First-principles data

We ran GFN1-xTB (tight binding) on Si1 Sn1 (Imm2) and found that its volume per atom is 27 Å^3/atom. When Mo1 N2 W1 (Pmm2) (-2% uniaxial strain along [100]) is calculated with PET-OMat-S (machine-learned potential), the volume per atom is 10 Å^3/atom.